First-principles data

As2S3 [C2/m]
functional: r2SCAN+rVV10
nearest neighbours (As–S): 2.28 Å